Calculations on AgBi2PdO6 (space group R3) with DFT (r2SCAN) yield a calculated band gap Eg of 0.00 eV.